Computed values

| Crystal | Space group | Case | Functional | Result |
|---|---|---|---|---|
| rhombohedral Al<sub>2</sub>CoCu | R3m, no. 160 | - | GGA-PBE | basal-plane ρλ 9.510 10⁻¹⁶ Ω m²; ρλ along the c-axis 9.226 10⁻¹⁶ Ω m² |
| gamma-TiAl | P4/mmm | - | r2SCAN meta-GGA | basal-plane ρλ 8.544 10⁻¹⁶ Ω m²; ρλ along the c-axis 10.80 10⁻¹⁶ Ω m² |
| Ti | P6/mmm | - | GGA-PBEsol | basal-plane ρλ 13.50 10⁻¹⁶ Ω m²; ρλ along the c-axis 14.82 10⁻¹⁶ Ω m²; energy relative to hcp -14.45 meV/atom |
| HfMoN2 | P-6m2 | - | GGA-PBE | basal-plane ρλ 8.562 10⁻¹⁶ Ω m²; ρλ along the c-axis 11.87 10⁻¹⁶ Ω m² |
| rhombohedral InMg | R-3m, no. 166 | - | GGA-PBEsol | basal-plane ρλ 8.597 10⁻¹⁶ Ω m²; ρλ along the c-axis 10.79 10⁻¹⁶ Ω m² |
| tetragonal AlCoCuTa | P4mm, no. 99 | - | GGA-PBEsol | basal-plane ρλ 9.018 10⁻¹⁶ Ω m²; Poisson's ratio (Hill) 0.303; polycrystalline longitudinal sound velocity 5.348 km/s; aggregate shear-wave velocity V<sub>S</sub> 2.843 km/s; elastic-constant Debye temperature T<sub>D</sub> 402.0 K |
| D022 TaNi3 | I4/mmm | - | GGA-PBEsol | basal-plane ρλ 12.10 10⁻¹⁶ Ω m²; ρλ along the c-axis 16.22 10⁻¹⁶ Ω m² |
| 1T-S<sub>2</sub>Ta | - | under an applied pressure of 4 GPa | PBE+D3(BJ) | basal-plane ρλ 9.613 10⁻¹⁶ Ω m²; ρλ along the c-axis 25.66 10⁻¹⁶ Ω m² |
| TaMo2CN2 | P-6m2 | - | GGA-PBEsol | basal-plane ρλ 13.05 10⁻¹⁶ Ω m²; ρλ along the c-axis 13.12 10⁻¹⁶ Ω m²; Poisson's ratio (Hill) 0.230; polycrystalline longitudinal sound velocity 7.917 km/s; aggregate shear-wave velocity V<sub>S</sub> 4.691 km/s; elastic-constant Debye temperature T<sub>D</sub> 712.4 K |
| rhombohedral ordered Zr<sub>0.5</sub>Ti<sub>0.5</sub>C | R-3m, no. 166 | - | GGA-PBEsol | basal-plane ρλ 28.31 10⁻¹⁶ Ω m²; ρλ along the c-axis 24.08 10⁻¹⁶ Ω m² |
| tetragonal AgZr<sub>2</sub> | I4/mmm, no. 139 | under an applied pressure of 4.5 GPa | GGA-PBEsol | basal-plane ρλ 13.05 10⁻¹⁶ Ω m²; ρλ along the c-axis 11.30 10⁻¹⁶ Ω m² |
| hexagonal B<sub>2</sub>Ti | P6/mmm, no. 191 | in the unit cell of HfB<sub>2</sub> | GGA-PBEsol | basal-plane ρλ 23.61 10⁻¹⁶ Ω m²; ρλ along the c-axis 27.26 10⁻¹⁶ Ω m² |
| TiTaRuAl | P4mm | on the lattice of TiTaRuCo | GGA-PBE | basal-plane ρλ 13.91 10⁻¹⁶ Ω m²; ρλ along the c-axis 25.47 10⁻¹⁶ Ω m² |
| rhombohedral AlCu | R-3m, no. 166 | - | revPBE | basal-plane ρλ 6.962 10⁻¹⁶ Ω m²; ρλ along the c-axis 10.32 10⁻¹⁶ Ω m² |
| trigonal AlIrPt | P3m1, no. 156 | - | GGA-PBE | basal-plane ρλ 7.654 10⁻¹⁶ Ω m²; ρλ along the c-axis 35.60 10⁻¹⁶ Ω m² |
| niccolite (AsNi) | - | under an applied pressure of 5 GPa | GGA-PBE | basal-plane ρλ 8.467 10⁻¹⁶ Ω m²; ρλ along the c-axis 7.886 10⁻¹⁶ Ω m² |
| HfTiGe2 | R-3m | - | GGA-PBE | basal-plane ρλ 40.26 10⁻¹⁶ Ω m²; ρλ along the c-axis 31.66 10⁻¹⁶ Ω m² |
| rhombohedral CNbPTi | R3m, no. 160 | - | GGA-PBEsol | basal-plane ρλ 13.05 10⁻¹⁶ Ω m²; ρλ along the c-axis 42.23 10⁻¹⁶ Ω m² |
| PdFe2Co | P-6m2 | on the lattice of MnFe2Co | GGA-PBE | basal-plane ρλ 4.599 10⁻¹⁶ Ω m²; ρλ along the c-axis 9.328 10⁻¹⁶ Ω m² |
| trigonal AuBiCuSn | P3m1, no. 156 | - | GGA-PBE | basal-plane ρλ 9.318 10⁻¹⁶ Ω m²; ρλ along the c-axis 13.12 10⁻¹⁶ Ω m² |
| trigonal MoSiTi | P3m1, no. 156 | - | GGA-PBEsol | basal-plane ρλ 12.87 10⁻¹⁶ Ω m²; ρλ along the c-axis 19.48 10⁻¹⁶ Ω m² |
| trigonal Cu<sub>2</sub>Pt | P-3m1, no. 164 | - | GGA-PBEsol | basal-plane ρλ 7.143 10⁻¹⁶ Ω m²; ρλ along the c-axis 10.79 10⁻¹⁶ Ω m² |
| trigonal AlN<sub>2</sub>Nb | P3m1, no. 156 | - | GGA-PBE | basal-plane ρλ 16.89 10⁻¹⁶ Ω m²; ρλ along the c-axis 16.47 10⁻¹⁶ Ω m² |
| hexagonal AgAl<sub>2</sub>Cu | P-6m2, no. 187 | - | GGA-PBE | basal-plane ρλ 12.53 10⁻¹⁶ Ω m²; ρλ along the c-axis 12.03 10⁻¹⁶ Ω m² |
| L11 CuPt | R-3m, no. 166 | - | GGA-PBEsol | basal-plane ρλ 6.619 10⁻¹⁶ Ω m²; ρλ along the c-axis 14.82 10⁻¹⁶ Ω m² |
| α-Pt<sub>2</sub>Si | - | - | PW91 | basal-plane ρλ 17.63 10⁻¹⁶ Ω m²; ρλ along the c-axis 6.590 10⁻¹⁶ Ω m² |
| rhombohedral AgAl | R-3m, no. 166 | - | GGA-PBE | basal-plane ρλ 7.366 10⁻¹⁶ Ω m²; ρλ along the c-axis 11.89 10⁻¹⁶ Ω m² |
| AlB2-type B<sub>2</sub>Sc | - | under an applied pressure of 12 GPa | GGA-PBE | basal-plane ρλ 9.046 10⁻¹⁶ Ω m²; ρλ along the c-axis 11.13 10⁻¹⁶ Ω m² |
| trigonal Al<sub>2</sub>CuPt | P3m1, no. 156 | - | GGA-PBEsol | basal-plane ρλ 8.990 10⁻¹⁶ Ω m²; ρλ along the c-axis 9.700 10⁻¹⁶ Ω m² |
| trigonal HfN<sub>3</sub>Zr<sub>2</sub> | P-3m1, no. 164 | - | GGA-PBEsol | basal-plane ρλ 6.976 10⁻¹⁶ Ω m²; ρλ along the c-axis 7.958 10⁻¹⁶ Ω m²; Poisson's ratio (Hill) 0.249; polycrystalline longitudinal sound velocity 7.202 km/s; aggregate shear-wave velocity V<sub>S</sub> 4.162 km/s; elastic-constant Debye temperature T<sub>D</sub> 606.8 K |
| rhombohedral CHfNNb | R3m, no. 160 | - | GGA-PBEsol | basal-plane ρλ 7.772 10⁻¹⁶ Ω m²; ρλ along the c-axis 13.65 10⁻¹⁶ Ω m² |
| α-CTa<sub>2</sub> | P-3m1, no. 164 | - | GGA-PBEsol | basal-plane ρλ 24.37 10⁻¹⁶ Ω m²; ρλ along the c-axis 19.93 10⁻¹⁶ Ω m² |